InGaZnO4 in the amorphous state, O atom (of a hydroxyl; neighbours Ga at 1.98 Å (which has 5 O), In at 2.21 Å (5 O), In at 2.54 Å (6 O); H at 0.975 Å; 0.98 Å from the defect) at interstitial H (charge +1; as a hydroxyl; nearest metals Ga at 2.5 Å, In at 2.7 Å, In at 2.8 Å, Ga at 3.1 Å and In at 3.1 Å) | r²SCAN (remark: not checked against measurements; a learned potential made the glass; without the cell's charged background, about 0.2 eV higher per unit of positive charge; with the core hole its sign may differ) | O 1s binding energy shift in the initial-state approximation, relative to the O mean in the pristine film 1.33 eV | O 1s binding energy shift in the initial-state approximation, relative to the same atom without the defect 1.60 eV
amorphous SiO2 with 4.1 OH per nm², MoCl5 adsorbed on a full inhibitor layer of (tert-butyl)(dimethylamino)dimethylsilane (bound by SiMe2(tBu)(NMe2) + H* → SiC6H15* + C2H7N; 2.1 per nm²), 1.45 nm² cell | transition-state theory on r²SCAN+rVV10 (remark: not checked against measurements; one patch of a glass that a learned potential made; the slab has a lower form; with estimated vibrations) | Ea(molecular desorption, 400 °C) in the Arrhenius rate law 0.56 eV | log10 A (s⁻¹), molecular desorption, 400 °C 16.5 | log10 of the molecular desorption rate constant in s⁻¹ at 250 °C 11.1 | log10 of the molecular desorption rate constant in s⁻¹ at 400 °C 12.3 | log10 of the molecular desorption rate constant in s⁻¹ at 550 °C 13.1